An O atom (bonded to 2 Ga and 1 Zn; 3.66 Å from the defect) at interstitial H (charge -1; as a hydroxyl; nearest metals Zn at 2.3 Å, In at 2.4 Å, Zn at 2.4 Å, Zn at 2.5 Å and Zn at 2.8 Å) in amorphous InGaZnO4 was studied in DFT (r2SCAN) (remark: not checked against measurements; a learned potential made the glass; it may ionize in a larger cell; metals trap two of the electrons, and in HSE06 such forms are almost never as stable as charge +1; includes a lasting rearrangement of the glass; without the cell's charged background, about 0.2 eV higher per unit of positive charge; with the core hole its sign may differ), where its initial-state O 1s binding energy relative to the average for oxygen in the defect-free film equals 0.46 eV and its O 1s binding energy shift without final-state effects, relative to the same atom in the absence of the defect equals 0.15 eV.